First-principles data

Calculations on Ge incorporated on the Sb sublattice (Ge_Sb) in rhombohedral CsSbF6 (cesium hexafluoroantimonate) in R-3 with r2SCAN with HSE06 band edges (remark: further charges may be stable) yield an emission linewidth at 300 K for electron capture by the 0 charge state of 0.99 eV.

Calculations on N on O's site in tetragonal scheelite BiVO4 in I41/a with r2SCAN with HSE06 band edges yield an emission linewidth at 300 K for electron capture by the 0 charge state of 0.62 eV.